Simulation summary

| crystal | space group | system | method | remark | result |
|---|---|---|---|---|---|
| NbTi3O8 | C2/m | +2.4% uniaxial strain along [100] | revPBE | doubtful | density of states within about 0.4 eV of the Fermi level 0.361 states/eV per atom |
| Hf3MoN4 | Pmn21 | +1.6% uniaxial strain along [001] | DFT (LDA) | - | density of states within about 0.4 eV of the Fermi level 0.391 states/eV per atom; energy relative to the unstrained cell 3.993 meV/atom; uniaxial stress, positive in tension 7.241 GPa |
| Ba3Mo2O7 | I4/mmm | -3% equibiaxial strain in (110) | DFT-PBE | - | density of states within about 0.4 eV of the Fermi level 0.345 states/eV per atom |
| Ti2HfO5 | Cm | -1.2% biaxial strain in the (001) plane | GFN1-xTB (tight binding) | - | density of states within about 0.4 eV of the Fermi level 0.892 states/eV per atom; energy relative to the unstrained cell 1.487 meV/atom; mean in-plane stress, positive in tension -2.525 GPa |